Simulation summary

PET-OMat-S+D3(BJ) (machine-learned potential) predicts that C5H5NSe3 [P-1] (on the lattice of C5H5NTe3) (remark: without LO-TO splitting) has a top zone-centre optical mode of 3080 cm⁻¹.

optPBE-vdW predicts that In6TeSe2S3 [No. 156] (-3% uniaxial strain parallel to [11-20]) has an atomic volume of 30.2 Å3/atom.